First-principles data

harmonic phonons (r2SCAN, with PBEsol+U's Born charges) gives Y2CrSbO7 (Imma) a lowest optical phonon at Γ (negative if imaginary) by r2SCAN of 45 cm⁻¹, a highest phonon at Γ without the LO shift by r2SCAN of 791 cm⁻¹, a lowest phonon among the waves that double the cell (negative if imaginary) by r2SCAN of 51 cm⁻¹, a most imaginary phonon (negative, or 0 if there is none) by r2SCAN of 0 cm⁻¹, a top of the phonon spectrum by r2SCAN of 802 cm⁻¹ and a mean phonon frequency by r2SCAN of 371 cm⁻¹.
r2SCAN, harmonic predicts that hafnium titanium nitride (HfTiN) (Cmmm) has a lowest optical phonon at Γ (negative if imaginary) by r2SCAN of 57 cm⁻¹, a highest phonon at Γ without the LO shift by r2SCAN of 597 cm⁻¹, a lowest phonon among the waves that double the cell (negative if imaginary) by r2SCAN of 91 cm⁻¹, a most imaginary phonon (negative, or 0 if there is none) by r2SCAN of 0 cm⁻¹, a top of the phonon spectrum by r2SCAN of 597 cm⁻¹ and a mean phonon frequency by r2SCAN of 306 cm⁻¹.
r2SCAN+rVV10, harmonic predicts that the La-Mg-Ir compound LaMg3Ir (Pnma) has a lowest optical phonon at Γ (negative if imaginary) by r2SCAN of 42 cm⁻¹, a highest phonon at Γ without the LO shift by r2SCAN of 307 cm⁻¹, a lowest phonon among the waves that double the cell (negative if imaginary) by r2SCAN of 27 cm⁻¹, a most imaginary phonon (negative, or 0 if there is none) by r2SCAN of 0 cm⁻¹, a top of the phonon spectrum by r2SCAN of 313 cm⁻¹ and a mean phonon frequency by r2SCAN of 165 cm⁻¹.
r2SCAN, harmonic predicts that Sr2GaSbO6 (I4/m) has a lowest optical phonon at Γ (negative if imaginary) by r2SCAN of 23 cm⁻¹, a highest phonon at Γ without the LO shift by r2SCAN of 784 cm⁻¹, a lowest phonon among the waves that double the cell (negative if imaginary) by r2SCAN of 36 cm⁻¹, a most imaginary phonon (negative, or 0 if there is none) by r2SCAN of 0 cm⁻¹, a top of the phonon spectrum by r2SCAN of 786 cm⁻¹ and a mean phonon frequency by r2SCAN of 320 cm⁻¹.
r2SCAN, harmonic gives DyPdCd2 (Cmcm) a lowest optical phonon at Γ (negative if imaginary) by r2SCAN of 64 cm⁻¹, a highest phonon at Γ without the LO shift by r2SCAN of 163 cm⁻¹, a lowest phonon among the waves that double the cell (negative if imaginary) by r2SCAN of 37 cm⁻¹, a most imaginary phonon (negative, or 0 if there is none) by r2SCAN of 0 cm⁻¹, a top of the phonon spectrum by r2SCAN of 164 cm⁻¹ and a mean phonon frequency by r2SCAN of 102 cm⁻¹.
r2SCAN+rVV10, harmonic gives rubidium rhodium antimonide (RbRh2Sb2) (I4/mmm) a lowest optical phonon at Γ (negative if imaginary) by r2SCAN of 79 cm⁻¹, a highest phonon at Γ without the LO shift by r2SCAN of 241 cm⁻¹, a lowest phonon among the waves that double the cell (negative if imaginary) by r2SCAN of 32 cm⁻¹, a most imaginary phonon (negative, or 0 if there is none) by r2SCAN of 0 cm⁻¹, a top of the phonon spectrum by r2SCAN of 245 cm⁻¹ and a mean phonon frequency by r2SCAN of 138 cm⁻¹.
r2SCAN, harmonic predicts that Sm2RhGe3 (Fmmm) has a lowest optical phonon at Γ (negative if imaginary) by r2SCAN of -28 cm⁻¹, a highest phonon at Γ without the LO shift by r2SCAN of 271 cm⁻¹, a lowest phonon among the waves that double the cell (negative if imaginary) by r2SCAN of -29 cm⁻¹, a most imaginary phonon (negative, or 0 if there is none) by r2SCAN of -29 cm⁻¹ and a top of the phonon spectrum by r2SCAN of 273 cm⁻¹.
r2SCAN, harmonic gives Ti2VC3 (P-3m1) a lowest optical phonon at Γ (negative if imaginary) by r2SCAN of 180 cm⁻¹, a highest phonon at Γ without the LO shift by r2SCAN of 706 cm⁻¹, a lowest phonon among the waves that double the cell (negative if imaginary) by r2SCAN of 123 cm⁻¹, a most imaginary phonon (negative, or 0 if there is none) by r2SCAN of 0 cm⁻¹, a top of the phonon spectrum by r2SCAN of 753 cm⁻¹ and a mean phonon frequency by r2SCAN of 444 cm⁻¹.
r2SCAN, harmonic gives ZnTi4N3 (P63/mmc) a lowest optical phonon at Γ (negative if imaginary) by r2SCAN of 54 cm⁻¹, a highest phonon at Γ without the LO shift by r2SCAN of 594 cm⁻¹, a lowest phonon among the waves that double the cell (negative if imaginary) by r2SCAN of 32 cm⁻¹, a most imaginary phonon (negative, or 0 if there is none) by r2SCAN of -25 cm⁻¹ and a top of the phonon spectrum by r2SCAN of 617 cm⁻¹.
r2SCAN, harmonic predicts that α-ZrSi (Pnma) has a lowest optical phonon at Γ (negative if imaginary) by r2SCAN of 152 cm⁻¹, a highest phonon at Γ without the LO shift by r2SCAN of 396 cm⁻¹, a lowest phonon among the waves that double the cell (negative if imaginary) by r2SCAN of 96 cm⁻¹, a most imaginary phonon (negative, or 0 if there is none) by r2SCAN of 0 cm⁻¹, a top of the phonon spectrum by r2SCAN of 404 cm⁻¹ and a mean phonon frequency by r2SCAN of 253 cm⁻¹.
r2SCAN, harmonic predicts that Ba2(O2)F2 (C2/m) has a lowest optical phonon at Γ (negative if imaginary) by r2SCAN of 73 cm⁻¹, a highest phonon at Γ without the LO shift by r2SCAN of 914 cm⁻¹, a lowest phonon among the waves that double the cell (negative if imaginary) by r2SCAN of 47 cm⁻¹, a most imaginary phonon (negative, or 0 if there is none) by r2SCAN of 0 cm⁻¹, a top of the phonon spectrum by r2SCAN of 917 cm⁻¹ and a mean phonon frequency by r2SCAN of 220 cm⁻¹.
r2SCAN, harmonic predicts that copper magnesium oxide (CuMg3O4) (I4/mcm) has a lowest optical phonon at Γ (negative if imaginary) by r2SCAN of 175 cm⁻¹, a highest phonon at Γ without the LO shift by r2SCAN of 560 cm⁻¹, a lowest phonon among the waves that double the cell (negative if imaginary) by r2SCAN of 143 cm⁻¹, a most imaginary phonon (negative, or 0 if there is none) by r2SCAN of 0 cm⁻¹, a top of the phonon spectrum by r2SCAN of 614 cm⁻¹ and a mean phonon frequency by r2SCAN of 367 cm⁻¹.
r2SCAN+rVV10, harmonic gives beta-Li2BeSiO4 (element: Li) a lowest optical phonon at Γ (negative if imaginary) by r2SCAN of 208 cm⁻¹, a highest phonon at Γ without the LO shift by r2SCAN of 985 cm⁻¹, a lowest phonon among the waves that double the cell (negative if imaginary) by r2SCAN of 152 cm⁻¹, a most imaginary phonon (negative, or 0 if there is none) by r2SCAN of 0 cm⁻¹, a top of the phonon spectrum by r2SCAN of 1072 cm⁻¹ and a mean phonon frequency by r2SCAN of 532 cm⁻¹.
r2SCAN, harmonic predicts that Hf5IrSb2 (I4/mcm) has a lowest optical phonon at Γ (negative if imaginary) by r2SCAN of -50 cm⁻¹, a highest phonon at Γ without the LO shift by r2SCAN of 216 cm⁻¹, a lowest phonon among the waves that double the cell (negative if imaginary) by r2SCAN of -38 cm⁻¹, a most imaginary phonon (negative, or 0 if there is none) by r2SCAN of -50 cm⁻¹ and a top of the phonon spectrum by r2SCAN of 216 cm⁻¹.
r2SCAN, harmonic gives yttrium zirconium nitride (Y3ZrN4) (C2/m) a lowest optical phonon at Γ (negative if imaginary) by r2SCAN of 144 cm⁻¹, a highest phonon at Γ without the LO shift by r2SCAN of 566 cm⁻¹, a lowest phonon among the waves that double the cell (negative if imaginary) by r2SCAN of 107 cm⁻¹, a most imaginary phonon (negative, or 0 if there is none) by r2SCAN of 0 cm⁻¹, a top of the phonon spectrum by r2SCAN of 570 cm⁻¹ and a mean phonon frequency by r2SCAN of 314 cm⁻¹.
r2SCAN, harmonic predicts that strontium oxide (SrO3) (Aea2) has a lowest optical phonon at Γ (negative if imaginary) by r2SCAN of 63 cm⁻¹, a highest phonon at Γ without the LO shift by r2SCAN of 917 cm⁻¹, a lowest phonon among the waves that double the cell (negative if imaginary) by r2SCAN of 47 cm⁻¹, a most imaginary phonon (negative, or 0 if there is none) by r2SCAN of 0 cm⁻¹, a top of the phonon spectrum by r2SCAN of 917 cm⁻¹ and a mean phonon frequency by r2SCAN of 329 cm⁻¹.